Calculated properties

DFT (r2SCAN) predicts that a Ga atom (bonded to 4 O; 3.79 Å from the defect) at interstitial H (charge -1; as a hydroxyl; nearest metals Zn at 2.4 Å, Zn at 2.4 Å, Zn at 2.5 Å, Zn at 2.5 Å and Ga at 2.6 Å) in reduced-density amorphous InGaZnO4 (ρ = 4.75 g cm⁻³) (remark: not checked against measurements; a learned potential made the glass; it may ionize in a larger cell; metals trap two of the electrons, and in HSE06 such forms are almost never as stable as charge +1; without the cell's charged background, about 0.2 eV higher per unit of positive charge; with the core hole its sign may differ) has an initial-state Ga 1s binding-energy shift (relative to its element's mean in the defect-free film) of 0.05 eV and an initial-state Ga 1s binding-energy shift (relative to the same atom without the defect) of -0.01 eV.